Computed values

At the r2SCAN meta-GGA level, the point defect In_Ga in Zn₂Ga [I4/mmm, no. 139] (on 1 of 9 sublattice sites) shows a substitution energy E_sub of 0.24 eV.

At the PET-OMat-S (machine-learned potential) level, the point defect As_Ge in dinickel germanide [P6₃/mmc, no. 194] (on 1 of 12 sublattice sites) shows a substitution energy E_sub of 0.38 eV.

According to HSE06 hybrid DFT, I substituting for Te in Pb4S2SeTe [P-1] (1 in 4) (remark: doubtful: it includes the strain energy of another functional's geometry) has a substitution energy E_sub of 0.30 eV.

According to PET-OMat-S (machine-learned potential), the point defect Pd_Pt (site 3 of 4) in Fe₂Pt₉Au [P4/mmm, no. 123] (on 1 of 36 sublattice sites) has a substitution energy E_sub of 0.10 eV.

At the DFT-LDA level, the point defect Bi_Pb (site 2 of 7) in Pb₇S₃Se₃Te [P1, no. 1] (on 1 of 14 sublattice sites) shows a substitution energy E_sub of 0.89 eV.

At the r2SCAN+D4 level, the point defect Au_Hg in Cd₂Hg₂SeTe₃ [Pmm2, no. 25] (on 1 of 8 sublattice sites) shows a substitution energy E_sub of 0.90 eV.

At the PET-OMat-S (machine-learned potential) level, the point defect Na_Mn (next to 4 Co and 4 Mn) in Mn₂CoAl [F4̄3m, no. 216] (on 1 of 16 sublattice sites) shows a substitution energy E_sub of 3.70 eV.

At the r2SCAN+rVV10 level, the point defect Nb_W in WMoSe₂Te₂ [P3̄m1, no. 164] (on 1 of 6 sublattice sites) shows a substitution energy E_sub of -1.43 eV.

According to r2SCAN+D3(BJ)-ATM+SOC, the point defect Sc_Zr (site 1 of 2) in HfZrSe₂Te₂ [P3m1, no. 156] (on 1 of 6 sublattice sites) (remark: doubtful: it includes the strain energy of another functional's geometry) has a substitution energy E_sub of -0.30 eV.

At the vdW-DF3-opt2 level, Cl substituting for Te in Hf6FeTe2 [P31m] (1 in 6) (remark: doubtful: it includes the strain energy of another functional's geometry) shows a substitution energy E_sub of 0.99 eV.

According to mBEEF, the point defect Sb_Se in MgCd₃SeTe₃ [Amm2, no. 38] (on 1 of 4 sublattice sites) (remark: doubtful: it includes the strain energy of another functional's geometry) has a substitution energy E_sub of 2.09 eV.

According to PET-OMat-S (machine-learned potential), As substituting for S (site 1 of 7) in Mg2Zn6S7Se [Pm] (1 in 14) has a substitution energy E_sub of 2.33 eV.

According to r2SCAN+rVV10, the point defect Ag_Pt (site 3 of 5) in Mg₃Pt₁₂Bi [P4/mmm, no. 123] (on 1 of 24 sublattice sites) (remark: doubtful: it includes the strain energy of another functional's geometry) has a substitution energy E_sub of 0.60 eV.

At the HSE06 hybrid DFT level, the point defect B_C in Mn₂FeGaC [P2/m, no. 10] (on 1 of 6 sublattice sites) (remark: doubtful: it includes the strain energy of another functional's geometry) shows a substitution energy E_sub of 0.00 eV.

At the GGA-PBEsol level, the point defect Ag_Hg (next to 1 Se and 3 Te) in Cd₄Hg₂Se₃Te₃ [P3m1, no. 156] (on 1 of 6 sublattice sites) shows a substitution energy E_sub of 0.52 eV.

According to r2SCAN+rVV10, the point defect Ta_Zn in zinc telluride [P6₄22, no. 181] (on 1 of 12 sublattice sites) has a substitution energy E_sub of 2.36 eV.

According to r2SCAN meta-GGA, Mo substituting for Ta in Na2LiTaS4 [P-42m] (1 in 4) has a substitution energy E_sub of 2.42 eV.

At the HSE06 hybrid DFT level, the point defect Se_O (site 1 of 3) in thortveitite-type calcium pyroarsenate (on 1 of 21 sublattice sites) (remark: doubtful: the cell's symmetry or starting geometry may have kept it from a lower structure) shows a substitution energy E_sub of 4.06 eV.

At the PET-MAD-S 1.6 (machine-learned potential) level, the point defect Cs_Ba in Ba₂Au₄Sn₃Sb [C222, no. 21] (on 1 of 6 sublattice sites) shows a substitution energy E_sub of 2.05 eV.

At the r2SCAN+D3(BJ)-ATM level, Ag substituting for Au in Fr4AuBr3 [Cmmm] (1 in 4) (remark: doubtful: it includes the strain energy of another functional's geometry) shows a substitution energy E_sub of 0.97 eV.

According to r2SCAN+SOC, the point defect Li_Pd (site 2 of 2) in Pd₂NiAg₃Sn₂ [Pm, no. 6] (on 1 of 8 sublattice sites) (remark: doubtful: it includes the strain energy of another functional's geometry) has a substitution energy E_sub of -0.21 eV.

According to PET-OMat-S (machine-learned potential), Pb substituting for Bi (12-fold site) in Ba2GaBi5 [I4mm] (1 in 20) has a substitution energy E_sub of 0.09 eV.

At the GGA-PBEsol level, the point defect In_As in Cu₃AsS₄ [P4̄3m, no. 215] (on 1 of 4 sublattice sites) shows a substitution energy E_sub of -1.22 eV.

According to OFR2, the point defect Br_S in Lu₂FeS₄ [Fd3̄m, no. 227] (on 1 of 16 sublattice sites) (remark: doubtful: it includes the strain energy of another functional's geometry) has a substitution energy E_sub of -0.10 eV.